Within HSE06 on r2SCAN geometries, an O atom (bonded to 3 In at 2.03 to 2.10 Å) in underdense amorphous InGaZnO4 of density 5.53 g/cm³ (defect-free quenched configuration #4) (remark: such values missed their lab check; a learned potential made the glass) is found to have a quadrupole coupling C_Q of ¹⁷O of 3.95 MHz.

An O atom (bonded to 1 In, 1 Ga and 1 Zn at 1.80 to 2.05 Å) in amorphous 2:2:1 indium-gallium-zinc oxide (defect-free quenched configuration #3) was studied in DFT-r2SCAN (remark: such values missed their lab check; a learned potential made the glass), where its quadrupole coupling C_Q of ¹⁷O equals 5.41 MHz and its field-gradient asymmetry η equals 0.32.

Within HSE06 on r2SCAN geometries, an O atom (neighbours In at 2.05 Å (which has 5 O), In at 2.15 Å (5 O), In at 2.31 Å (6 O), In at 2.54 Å (6 O); 2.59 Å from the defect) at an O vacancy (charge +2; the missing O was bonded to 3 In and 1 Zn; nearest metals In at 2.4 Å, In at 2.5 Å, Zn at 2.7 Å, In at 2.9 Å and Zn at 3.1 Å) in amorphous 5:1:6 indium-gallium-zinc oxide (remark: such values missed their lab check; a learned potential made the glass; the sign means little, as η is near 1) is found to have a quadrupole coupling C_Q of ¹⁷O of 3.95 MHz and a field-gradient asymmetry η of 0.91.

An O atom (bonded to 3 In; 3.48 Å from the defect) at an O vacancy (charge 0; the missing O was bonded to 2 In, 1 Ga and 1 Zn; nearest metals Ga at 1.7 Å, In at 2.0 Å, In at 2.2 Å, Zn at 2.2 Å and Zn at 3.1 Å) in amorphous In-Ga-Zn oxide (In:Ga:Zn = 2:1:1) was studied in HSE06 on r2SCAN geometries (remark: such values missed their lab check; a learned potential made the glass; it may ionize in a larger cell), where its quadrupole coupling C_Q of ¹⁷O equals 4.28 MHz.

An O atom (neighbours Ga at 1.81 Å (which has 4 O), Zn at 1.88 Å (4 O), Zn at 1.91 Å (4 O); 2.96 Å from the defect) at an O vacancy (charge +2; the missing O was bonded to 1 Ga and 3 Zn; nearest metals Zn at 2.0 Å, Zn at 2.5 Å, Zn at 2.7 Å, Ga at 2.8 Å and Ga at 3.1 Å) in amorphous In-Ga-Zn oxide (In:Ga:Zn = 1:3:6) was studied in HSE06 on r2SCAN geometries (remark: such values missed their lab check; a learned potential made the glass; includes a lasting rearrangement of the glass; the sign means little, as η is near 1), where its quadrupole coupling C_Q of ¹⁷O equals 4.47 MHz and its field-gradient asymmetry η equals 0.92.

Within LAK on r2SCAN geometries, an O atom (bonded to 1 In and 2 Ga; 3.94 Å from the defect) at interstitial H (charge +1; as a hydroxyl; nearest metals Ga at 2.3 Å, In at 2.5 Å, Ga at 2.7 Å, Ga at 2.8 Å and In at 3.1 Å) in amorphous indium-gallium oxide (1:2 In:Ga) (remark: such values missed their lab check; a learned potential made the glass) is found to have a quadrupole coupling C_Q of ¹⁷O of 6.09 MHz.

An O atom (bonded to 3 Ga; 3.36 Å from the defect) at interstitial H (charge -1; as H on metal; nearest metals Ga at 1.7 Å, In at 2.0 Å, Ga at 3.1 Å, Ga at 3.2 Å and Ga at 3.2 Å) in amorphous In-Ga oxide (In:Ga = 1:5) was studied in DFT-r2SCAN (remark: such values missed their lab check; a learned potential made the glass; usually not the lowest form at this charge; includes a lasting rearrangement of the glass), where its quadrupole coupling C_Q of ¹⁷O equals 4.57 MHz and its field-gradient asymmetry η equals 0.16.

An O atom (bonded to 3 In and 1 Ga at 1.89 to 2.36 Å) in amorphous 4:2:3 indium-gallium-zinc oxide (defect-free quenched configuration #1) was studied in HSE06 on r2SCAN geometries (remark: such values missed their lab check; a learned potential made the glass), where its quadrupole coupling C_Q of ¹⁷O equals 1.63 MHz.